BiNaSe2 [R-3m] by BEEF-vdW -> mean atomic volume 27.9 Å³ per atom